DFT results

According to MACE-MPA-0 (machine-learned potential), W$_{3}$Ni$_{2}$Al$_{4}$ in C222, orthorhombic (remark: without LO-TO splitting) has a top zone-centre optical mode of 362 1/cm.